Simulation summary

PBEsol predicts that WCo [P4/mmm] (remark: without LO-TO splitting) has a highest Γ-point phonon frequency of 236 cm⁻¹.
r2SCAN gives Cs2KMoBr4F2 [I4/mmm] (remark: doubtful: the cell and its end members may not have kept one structure) an energy of mixing ΔE_mix (reference states: Cs2KMoBr6 and Cs2KMoF6, both in space group Fm-3m) of 23.73 meV atom⁻¹.
HSE06 predicts that K4SiGeP4 [I222] has a calculated VBM–CBM gap of 1.86 eV.
PBEsol predicts that LaMn2Si2 (lanthanum manganese silicide) [I4/mmm] has a formation energy per atom of -0.56 eV/atom.